| crystal | symmetry | case | functional | remark | result |
|---|---|---|---|---|---|
| Ca4Bi2O | I4/mmm | +1.5% uniaxial strain along [100], other dimensions held | HSE06 hybrid DFT | - | computed band gap 1.46 eV |
| titanium diselenide (TiSe$_{2}$) | P6$_{3}$mc | at 1 GPa | r2SCAN+D3(BJ) | - | change in volume -2.742 % |
| lead selenide (PbSe) | Pm$\bar{3}$m | at 2 GPa | DFT (PBEsol) | doubtful | density of states within about 0.2 eV of the Fermi level 0.495 states/eV per atom |
| K1 Li3 S2 | R$\bar{3}$m | - | MACE-MPA-0 (machine-learned potential) | - | elastic constant C44 6.18 GPa; Poisson's ratio (Hill average) 0.297; longitudinal speed of sound in a polycrystal 4.895 km/s; transverse speed of sound in a polycrystal 2.629 km/s; elastic Debye temperature 328.4 K |
| Cd2 Te5 Zn3 | I$\bar{4}$m2 | - | revTPSS | - | mean electron effective mass 0.09 m_e |
| Al4 Bi2 S1 Se1 | I$\bar{4}$m2 | - | DFT (PBEsol) | - | density of states within about 0.2 eV of the Fermi level 0.284 states/eV per atom |
| I6 Mn1 Ru1 | C2/m | - | r2SCAN+rVV10 | - | volume 34.1 Å³/atom |
| Ge1 O4 Sn1 | Cmmm | +2.4% biaxial strain in the (100) plane, other dimensions held | evGW0@PBEsol | - | computed band gap 2.36 eV |
| Ga3 In2 P4 Sb1 | R3m | -4.5% uniaxial strain along [11-20], other dimensions held | r2SCAN meta-GGA | - | mean distance to the nearest neighbour 2.399 Å; shortest distance from In to its first shell of neighbours 2.483 Å; longest distance from In to its first shell of neighbours 2.537 Å |
| Ag3 Ir1 Pt4 | P3m1 | - | r2SCAN meta-GGA | - | density of states within about 0.2 eV of the Fermi level 0.974 states/eV per atom; spin polarisation near the Fermi level -0.62 % |
| Pb1 Si3 | Pmmn | - | SCAN+rVV10 | - | volume 23.8 Å³/atom |
| C2 Cd2 Ta1 Ti3 | P3m1 | - | SCAN | - | density of states within about 0.2 eV of the Fermi level 0.576 states/eV per atom |
| Ba3NbFe2S9 | P-3m1 | at 1 GPa | r2SCAN meta-GGA | - | density of states within about 0.4 eV of the Fermi level 0.425 states/eV per atom; spin polarisation near the Fermi level -25.95 %; largest spin moment on one atom 3.461 μB |
| Cl6 Cs2 Cu1 Sb1 | Fm$\bar{3}$m | - | r2SCAN meta-GGA | - | formation energy -1.48 eV/atom |
| Ba2 O6 Sn1 Ti1 | Fm$\bar{3}$m | - | HSE06 hybrid DFT | - | computed smallest direct gap 4.500 eV |
| bcc tungsten | - | -2.25% uniaxial strain along [111], other dimensions held | GFN1-xTB (tight binding) | - | energy relative to the unstrained cell 15.05 meV/atom; uniaxial stress, positive in tension -13.77 GPa |